Relaxed structures from a DFT study of a neutral B atom on In's site in clean InP(110)

They can include metastable forms and reference structures, such as a clean host or a free molecule. Learned potentials proposed many of the starting structures, and made any amorphous part.

A slab (BH12In53P54), relaxed in r2SCAN+rVV10 with the first 24 atoms held:
120
Lattice="12.4857 0 0 0 11.7716 0 0 0 30" pbc="T T F"
H 0 1.01 6
H 4.162 1.01 6
H 8.324 1.01 6
H 0 6.896 6
H 4.162 6.896 6
H 8.324 6.896 6
H 2.081 3.589 6.261
H 6.243 3.589 6.261
H 10.405 3.589 6.261
H 2.081 9.475 6.261
H 6.243 9.475 6.261
H 10.405 9.475 6.261
In 0 0 7.429
In 4.162 0 7.429
In 8.324 0 7.429
P 2.081 4.414 7.429
P 6.243 4.414 7.429
P 10.405 4.414 7.429
In 0 5.886 7.429
In 4.162 5.886 7.429
In 8.324 5.886 7.429
P 2.081 10.3 7.429
P 6.243 10.3 7.429
P 10.405 10.3 7.429
P 0.001 1.381 9.543
P 4.162 1.381 9.541
P 8.323 1.381 9.543
In 2.081 2.853 9.462
In 6.242 2.853 9.462
In 10.405 2.852 9.464
P -0.001 7.269 9.54
P 4.162 7.268 9.544
P 8.325 7.269 9.54
In 2.081 8.74 9.466
In 6.243 8.74 9.466
In 10.405 8.742 9.466
P 2.081 4.32 11.557
P 6.243 4.319 11.557
P 10.405 4.313 11.564
In 4.162 5.79 11.613
In 8.326 5.787 11.602
In 12.484 5.787 11.602
P 2.081 10.2 11.567
P 6.243 10.2 11.567
P 10.405 10.205 11.564
In 0.001 11.674 11.61
In 4.162 11.671 11.604
In 8.322 11.674 11.611
In 2.082 2.855 13.646
In 6.242 2.855 13.646
P 0.003 1.38 13.681
P 4.162 1.382 13.668
P 8.32 1.38 13.681
In 10.405 2.847 13.656
P 4.162 7.265 13.687
P 8.327 7.265 13.669
P 12.482 7.264 13.669
In 2.079 8.733 13.659
In 6.244 8.734 13.659
In 10.405 8.738 13.654
P 2.08 4.328 15.729
P 6.244 4.328 15.729
In 8.334 5.791 15.742
In 12.476 5.791 15.743
P 2.082 10.198 15.75
P 6.242 10.198 15.75
P 10.405 10.207 15.742
In 4.162 11.669 15.733
P 10.405 4.304 15.753
In 4.162 5.799 15.771
In 0.002 11.672 15.754
In 8.321 11.672 15.753
P 0.01 1.37 17.833
P 4.162 1.375 17.802
P 8.314 1.37 17.833
In 2.082 2.848 17.804
In 6.242 2.848 17.804
P 8.336 7.286 17.803
P 12.473 7.286 17.803
In 10.405 2.836 17.85
P 4.162 7.277 17.856
In 2.075 8.746 17.853
In 6.249 8.746 17.853
In 10.405 8.781 17.86
In 4.162 11.64 19.845
P 2.073 4.307 19.882
P 6.251 4.307 19.882
P 10.405 4.302 19.931
In 4.162 5.76 19.899
In 8.332 5.793 19.851
In 12.478 5.794 19.851
P 10.405 10.261 19.95
In 0.041 11.703 19.933
In 8.283 11.703 19.933
P 2.094 10.154 19.978
P 6.23 10.154 19.978
P 4.162 1.335 21.94
P 8.344 7.311 21.914
P 12.466 7.311 21.914
P 0.045 1.465 22.026
P 8.279 1.465 22.026
In 2.179 2.907 22.034
In 6.145 2.907 22.033
In 10.405 2.899 22.102
P 4.162 7.067 22.143
In 2.117 8.66 22.115
In 6.207 8.66 22.115
In 10.404 8.792 22.068
B 4.162 5.501 23.274
In 0.136 5.424 23.579
In 8.189 5.424 23.579
In 4.162 11.234 23.627
In 0.021 11.281 23.625
In 8.303 11.282 23.625
P 2.591 4.548 23.977
P 5.733 4.548 23.977
P 10.405 4.261 24.267
P 2.08 10.013 24.299
P 6.244 10.013 24.3
P 10.405 10.073 24.284

A slab (BH12In53P54), relaxed in r2SCAN+rVV10 with the first 24 atoms held:
120
Lattice="12.4857 0 0 0 11.7716 0 0 0 30" pbc="T T F"
H 0 1.01 6
H 4.162 1.01 6
H 8.324 1.01 6
H 0 6.896 6
H 4.162 6.896 6
H 8.324 6.896 6
H 2.081 3.589 6.261
H 6.243 3.589 6.261
H 10.405 3.589 6.261
H 2.081 9.475 6.261
H 6.243 9.475 6.261
H 10.405 9.475 6.261
In 0 0 7.429
In 4.162 0 7.429
In 8.324 0 7.429
P 2.081 4.414 7.429
P 6.243 4.414 7.429
P 10.405 4.414 7.429
In 0 5.886 7.429
In 4.162 5.886 7.429
In 8.324 5.886 7.429
P 2.081 10.3 7.429
P 6.243 10.3 7.429
P 10.405 10.3 7.429
P 0 1.385 9.538
P 4.161 1.385 9.538
P 8.324 1.381 9.541
In 2.081 2.858 9.471
In 6.244 2.854 9.463
In 10.403 2.854 9.463
P 0 7.265 9.544
P 4.161 7.265 9.544
P 8.324 7.269 9.542
In 2.081 8.738 9.464
In 6.241 8.739 9.465
In 10.406 8.739 9.465
P 2.081 4.314 11.579
P 6.245 4.316 11.561
P 10.403 4.316 11.561
In 0 5.785 11.611
In 4.162 5.784 11.611
In 8.324 5.789 11.607
P 2.081 10.204 11.56
P 6.24 10.202 11.564
P 10.408 10.202 11.565
In 0.001 11.677 11.599
In 4.161 11.677 11.599
In 8.324 11.669 11.603
In 2.081 8.734 13.647
P 4.164 1.387 13.663
P 8.324 1.367 13.677
P 12.484 1.387 13.663
In 2.081 2.855 13.681
In 6.251 2.852 13.652
In 10.397 2.852 13.652
P 0.002 7.263 13.68
P 4.16 7.263 13.68
P 8.324 7.271 13.672
In 6.24 8.735 13.655
In 10.408 8.735 13.655
P 6.252 4.335 15.731
P 10.396 4.335 15.731
P 2.081 10.197 15.738
In 4.164 11.668 15.72
In 8.324 11.651 15.746
In 12.484 11.668 15.72
P 2.081 4.317 15.785
In 0.002 5.789 15.756
In 4.16 5.789 15.755
In 8.324 5.821 15.762
P 6.233 10.184 15.755
P 10.415 10.184 15.756
P 4.168 1.398 17.766
P 8.324 1.388 17.793
P 12.479 1.398 17.766
In 6.249 2.871 17.817
In 10.398 2.871 17.817
P 8.324 7.323 17.831
In 2.081 8.731 17.829
In 2.081 2.852 17.887
P 0.026 7.226 17.859
P 4.136 7.226 17.859
In 6.202 8.75 17.878
In 10.446 8.75 17.878
In 8.324 11.676 19.85
P 6.251 4.354 19.893
P 10.397 4.354 19.893
In 0.062 5.731 19.93
In 4.099 5.731 19.93
In 8.324 5.857 19.896
P 2.081 10.184 19.914
In 0.056 11.743 19.851
In 4.106 11.743 19.851
P 6.2 10.245 19.952
P 10.448 10.245 19.952
P 2.081 4.082 20.151
P 0.355 1.672 21.798
P 3.806 1.672 21.798
B 2.081 2.841 21.796
P 8.324 1.473 21.875
In 6.144 2.871 21.984
In 10.503 2.87 21.984
P 0.013 7.278 22
P 4.149 7.278 22
P 8.324 7.339 22.014
In 2.081 8.779 22.09
In 6.209 8.802 22.105
In 10.439 8.802 22.105
In 0.026 5.22 23.459
In 4.135 5.22 23.458
In 0.117 11.536 23.476
In 4.045 11.536 23.475
P 2.081 3.727 23.597
In 8.324 5.36 23.589
In 8.324 11.386 23.557
P 6.236 4.104 24.235
P 10.411 4.104 24.235
P 2.081 10.176 24.239
P 6.146 10.301 24.184
P 10.502 10.301 24.184

A slab (BH12In53P54), relaxed in r2SCAN+rVV10 with the first 24 atoms held:
120
Lattice="12.4857 0 0 0 11.7716 0 0 0 30" pbc="T T F"
H 0 1.01 6
H 4.162 1.01 6
H 8.324 1.01 6
H 0 6.896 6
H 4.162 6.896 6
H 8.324 6.896 6
H 2.081 3.589 6.261
H 6.243 3.589 6.261
H 10.405 3.589 6.261
H 2.081 9.475 6.261
H 6.243 9.475 6.261
H 10.405 9.475 6.261
In 0 0 7.429
In 4.162 0 7.429
In 8.324 0 7.429
P 2.081 4.414 7.429
P 6.243 4.414 7.429
P 10.405 4.414 7.429
In 0 5.886 7.429
In 4.162 5.886 7.429
In 8.324 5.886 7.429
P 2.081 10.3 7.429
P 6.243 10.3 7.429
P 10.405 10.3 7.429
P 0.004 1.384 9.541
P 4.162 1.386 9.538
P 8.32 1.384 9.541
In 2.082 2.859 9.465
In 6.241 2.859 9.465
In 10.405 2.852 9.463
P -0.001 7.267 9.539
P 8.325 7.267 9.539
In 2.084 8.734 9.463
In 6.24 8.734 9.463
In 10.405 8.739 9.463
P 4.162 7.257 9.558
P 2.08 4.324 11.562
P 6.244 4.324 11.562
P 10.405 4.302 11.568
In 4.162 5.795 11.648
In 8.332 5.788 11.604
In 12.477 5.788 11.604
P 2.085 10.198 11.56
P 6.239 10.198 11.56
P 10.405 10.212 11.552
In 0.006 11.671 11.602
In 4.162 11.67 11.594
In 8.318 11.671 11.602
In 2.082 2.844 13.639
In 6.241 2.844 13.639
P 0.014 1.36 13.681
P 4.162 1.371 13.663
P 8.31 1.36 13.681
In 10.405 2.821 13.654
P 4.162 7.264 13.741
P 8.333 7.289 13.656
P 12.476 7.289 13.656
In 2.085 8.739 13.653
In 6.238 8.739 13.653
In 10.405 8.776 13.659
P 2.077 4.335 15.705
P 6.247 4.335 15.705
P 10.405 4.321 15.715
In 8.331 5.796 15.709
In 12.479 5.796 15.709
P 10.405 10.263 15.747
In 4.162 11.658 15.727
In 4.162 5.784 15.832
P 2.109 10.15 15.778
P 6.215 10.15 15.779
In 0.05 11.685 15.782
In 8.274 11.685 15.782
P 4.162 1.407 17.766
P 0.058 1.482 17.807
P 8.266 1.482 17.807
In 10.405 2.878 17.819
P 8.332 7.28 17.771
P 12.477 7.28 17.771
In 10.405 8.767 17.809
In 2.16 2.974 17.853
In 6.163 2.974 17.853
In 2.146 8.636 17.862
In 6.178 8.636 17.862
P 4.162 7.007 18.111
P 5.876 4.602 19.85
In 0.09 5.799 19.82
B 4.162 5.815 19.789
In 8.234 5.799 19.82
In 0.012 11.721 19.818
In 4.162 11.694 19.812
In 8.311 11.721 19.818
P 10.405 4.347 19.896
P 2.447 4.602 19.85
P 2.081 10.214 19.852
P 6.243 10.214 19.852
P 10.405 10.248 19.879
P 4.162 7.042 21.441
P 4.162 1.412 21.899
P 0.066 1.49 21.876
P 8.257 1.49 21.876
In 2.161 2.999 21.938
In 6.163 3 21.938
P 8.335 7.284 21.898
P 12.475 7.284 21.898
In 2.147 8.642 21.879
In 6.177 8.642 21.879
In 10.405 2.881 22.028
In 10.405 8.775 21.998
In 4.162 5.427 23.413
In 4.162 11.237 23.495
In 0.067 11.283 23.465
In 8.257 11.283 23.465
In 8.33 5.403 23.57
In 12.48 5.403 23.57
P 2.111 9.939 24.104
P 6.213 9.939 24.104
P 2.111 4.215 24.205
P 6.213 4.215 24.205
P 10.405 10.153 24.154
P 10.405 4.167 24.254

A slab (BH12In53P54), relaxed in r2SCAN+rVV10 with the first 24 atoms held:
120
Lattice="12.4857 0 0 0 11.7716 0 0 0 30" pbc="T T F"
H 0 1.01 6
H 4.162 1.01 6
H 8.324 1.01 6
H 0 6.896 6
H 4.162 6.896 6
H 8.324 6.896 6
H 2.081 3.589 6.261
H 6.243 3.589 6.261
H 10.405 3.589 6.261
H 2.081 9.475 6.261
H 6.243 9.475 6.261
H 10.405 9.475 6.261
In 0 0 7.429
In 4.162 0 7.429
In 8.324 0 7.429
P 2.081 4.414 7.429
P 6.243 4.414 7.429
P 10.405 4.414 7.429
In 0 5.886 7.429
In 4.162 5.886 7.429
In 8.324 5.886 7.429
P 2.081 10.3 7.429
P 6.243 10.3 7.429
P 10.405 10.3 7.429
P 0 1.39 9.538
P 4.162 1.39 9.538
P 8.324 1.369 9.547
In 2.081 2.867 9.496
In 6.25 2.855 9.463
In 10.397 2.855 9.463
P 0.004 7.264 9.542
P 4.158 7.264 9.542
P 8.324 7.279 9.532
In 2.081 8.737 9.457
In 6.237 8.738 9.463
In 10.411 8.738 9.463
P 6.252 4.34 11.546
P 10.396 4.34 11.546
P 2.081 4.309 11.632
In 0.006 5.788 11.608
In 4.156 5.788 11.608
In 8.324 5.826 11.61
P 2.081 10.195 11.555
P 6.227 10.186 11.569
P 10.421 10.186 11.569
In 8.324 11.643 11.603
In 0.004 11.671 11.592
In 4.157 11.671 11.592
P 4.165 1.398 13.641
P 8.324 1.383 13.641
P 12.483 1.398 13.641
In 6.249 2.856 13.616
In 10.398 2.857 13.616
In 2.081 8.724 13.639
P 0.03 7.214 13.71
P 4.132 7.214 13.71
P 8.324 7.328 13.672
In 6.191 8.749 13.688
In 10.456 8.748 13.688
In 2.081 2.848 13.754
P 6.248 4.328 15.695
P 10.399 4.328 15.695
In 8.324 5.808 15.703
P 2.081 10.224 15.703
P 6.185 10.299 15.733
P 10.462 10.299 15.733
In 8.324 11.694 15.721
In 0.079 0.021 15.767
In 4.083 0.021 15.767
In 0.063 5.688 15.772
In 4.099 5.688 15.772
P 2.081 4.067 16.058
P 0.364 1.675 17.748
P 3.798 1.675 17.748
P 0 7.283 17.743
P 4.161 7.283 17.743
P 8.324 7.314 17.748
P 8.324 1.448 17.754
B 2.081 2.871 17.753
In 6.144 2.869 17.777
In 10.503 2.869 17.777
In 2.081 8.751 17.78
In 6.23 8.772 17.77
In 10.417 8.772 17.77
P 2.081 4.049 19.452
In 0.077 0.032 19.728
In 4.085 0.032 19.728
In 0.058 5.68 19.698
In 4.104 5.68 19.698
In 8.324 5.796 19.776
P 2.081 10.227 19.85
P 6.187 10.301 19.798
P 10.461 10.301 19.798
In 8.324 11.712 19.788
P 6.248 4.302 19.873
P 10.4 4.302 19.873
In 2.081 2.855 21.794
P 0.029 7.24 21.762
P 4.133 7.24 21.762
P 8.324 7.348 21.813
P 4.171 1.401 21.885
P 8.324 1.379 21.919
P 12.476 1.401 21.885
In 6.191 8.769 21.89
In 10.456 8.769 21.89
In 6.255 2.867 22.024
In 10.392 2.867 22.024
In 2.081 8.74 21.959
In 4.173 5.403 23.473
In 12.474 5.404 23.473
In 8.324 5.472 23.502
In 8.324 11.204 23.525
In 0.011 11.257 23.517
In 4.151 11.257 23.517
P 2.081 4.135 24.014
P 6.259 4.221 24.202
P 10.389 4.221 24.202
P 2.081 10.006 24.187
P 6.217 9.982 24.154
P 10.43 9.982 24.154

A slab (BH12In53P54), relaxed in r2SCAN+rVV10 with the first 24 atoms held:
120
Lattice="12.4857 0 0 0 11.7716 0 0 0 30" pbc="T T F"
H 0 1.01 6
H 4.162 1.01 6
H 8.324 1.01 6
H 0 6.896 6
H 4.162 6.896 6
H 8.324 6.896 6
H 2.081 3.589 6.261
H 6.243 3.589 6.261
H 10.405 3.589 6.261
H 2.081 9.475 6.261
H 6.243 9.475 6.261
H 10.405 9.475 6.261
In 0 0 7.429
In 4.162 0 7.429
In 8.324 0 7.429
P 2.081 4.414 7.429
P 6.243 4.414 7.429
P 10.405 4.414 7.429
In 0 5.886 7.429
In 4.162 5.886 7.429
In 8.324 5.886 7.429
P 2.081 10.3 7.429
P 6.243 10.3 7.429
P 10.405 10.3 7.429
In 6.247 2.854 9.447
In 10.4 2.854 9.447
In 2.081 8.725 9.448
P 0.004 1.408 9.514
P 4.158 1.408 9.514
P 8.324 1.389 9.523
In 2.081 2.876 9.535
P 8.324 7.317 9.528
In 6.198 8.75 9.485
In 10.45 8.75 9.485
P 0.031 7.214 9.573
P 4.131 7.214 9.573
P 6.248 4.335 11.52
P 10.399 4.335 11.52
P 2.081 10.221 11.52
P 6.181 10.294 11.546
P 10.467 10.294 11.546
In 0.083 0.019 11.626
In 4.079 0.019 11.626
In 0.064 5.69 11.635
In 4.097 5.69 11.635
In 8.324 5.814 11.567
In 8.324 11.681 11.582
P 2.081 4.066 11.876
P 8.324 1.438 13.606
P 0.364 1.672 13.6
P 3.798 1.672 13.6
B 2.081 2.868 13.58
In 6.147 2.863 13.59
In 10.501 2.863 13.59
P 0.002 7.281 13.605
P 4.16 7.281 13.605
P 8.324 7.32 13.608
In 2.081 8.745 13.591
In 6.227 8.77 13.584
In 10.421 8.77 13.584
P 2.081 4.068 15.274
In 0.08 0.027 15.587
In 4.082 0.027 15.587
In 0.063 5.687 15.573
In 4.1 5.687 15.573
In 8.324 5.81 15.649
P 6.184 10.304 15.615
P 10.464 10.304 15.615
In 8.324 11.697 15.644
P 6.249 4.328 15.665
P 10.399 4.328 15.665
P 2.081 10.229 15.656
In 2.081 2.857 17.583
P 0.029 7.221 17.635
P 4.133 7.221 17.635
P 4.165 1.406 17.712
P 8.324 1.39 17.722
P 12.482 1.406 17.712
P 8.324 7.334 17.68
In 2.081 8.731 17.723
In 6.192 8.757 17.666
In 10.456 8.757 17.666
In 6.25 2.866 17.752
In 10.397 2.866 17.752
P 2.081 4.31 19.703
In 0.004 5.798 19.733
In 4.158 5.798 19.733
In 8.324 5.837 19.742
In 8.324 11.644 19.748
In 0.002 11.668 19.747
In 4.16 11.668 19.747
P 6.253 4.335 19.827
P 10.395 4.335 19.827
P 2.081 10.182 19.817
P 6.229 10.171 19.796
P 10.419 10.171 19.796
P 4.166 1.399 21.823
P 8.324 1.377 21.834
P 12.482 1.399 21.823
P 0.005 7.275 21.832
P 4.157 7.274 21.832
In 2.081 2.871 21.864
P 8.324 7.29 21.854
In 6.253 2.866 21.953
In 10.395 2.866 21.954
In 2.081 8.751 21.968
In 6.235 8.752 21.955
In 10.413 8.751 21.955
In 4.167 5.376 23.487
In 8.324 5.389 23.508
In 12.481 5.377 23.487
In 0.005 11.292 23.502
In 4.158 11.292 23.501
In 8.324 11.271 23.511
P 2.081 4.126 24.102
P 6.245 4.148 24.175
P 10.403 4.149 24.175
P 6.233 10.046 24.168
P 10.415 10.046 24.168
P 2.081 10.053 24.176
